monoclinic In<sub>5</sub>PAs<sub>4</sub> (Cm), Sb-for-As substitution (site 1 of 4), 1 of 12 replaced
functional: GGA-PBEsol
computed highest occupied to lowest unoccupied eigenvalue gap: 0.000 eV

orthorhombic Ti<sub>2</sub>SeS (Imm2)
functional: GGA-PBE
remark: doubtful: the average over energy may be far from the value at the Fermi level itself, and can even change the other way
density of states within about 0.4 eV of the Fermi energy: 0.377 states/eV per atom

RuGe (Pm-3m), neutral O interstitial, 32-atom cell
functional: DFT-LDA
computed highest occupied to lowest unoccupied eigenvalue gap: 0.000 eV

hexagonal MoAl<sub>5</sub> intermetallic (P6<sub>3</sub>22), (10-10) surface, film 4.2 angstroms in thickness
functional: DFT-LDA
work function Φ: 4.6 eV

rhombohedral WSSe (R3m), two-dimensional crystal, 1L
functional: PET-OMat-S (machine-learned potential)
remark: doubtful: it includes the strain energy of another functional's geometry
formation enthalpy: -0.7 eV/atom

tetragonal PdSi (palladium silicide) (P4/nmm), (001) surface, film 20.1 angstroms in thickness
functional: GGA-PBE
remark: doubtful
density of states within about 0.2 eV of the Fermi energy: 0.274 states/eV per atom

WMoTe4 (P-6m2), neutral H interstitial, 24-atom cell, from the pure elements
functional: rev-vdW-DF2
defect formation energy: 0.6 eV

cubic LiPd<sub>2</sub>Sn intermetallic (Fm-3m), Cu-for-Pd substitution, 1 of 16 replaced
functional: BLYP
density of states within about 0.4 eV of the Fermi energy: 0.371 states/eV per atom